Crystal & Symmetry & System & Theory & Result \\
\hline
Bi2MgMnO6 & P21/c & - & r²SCAN+U & bulk modulus B_0 118 GPa \\
Y4Hf4N7F & #160 & NM calculation & DFT (r2SCAN) & enthalpy of formation -1.96 eV/atom \\
BiIn3Te4 & I4/mmm & interstitial Li & r²SCAN+rVV10 & relaxation volume Ω_rel of an interstitial lithium atom 25.9 Å^3; M_tot(host cell + one Li atom) − M_tot(host cell) 0.00 Bohr magnetons \\
LiHf3As4 & #221 & - & DFT (r2SCAN) & density 8.94 g/cm³; energy above the convex hull of competing phases 63 meV/atom; E_coh per atom 5.03 eV/atom; DOS at E_F 0.27 per eV per atom \\